Calculated properties

* CmSeI [Pmmn]: r2SCAN+rVV10 compression modulus 20 GPa
* Mn2Co4GeP [P4/mmm]: DFT (r2SCAN) compression modulus 220 GPa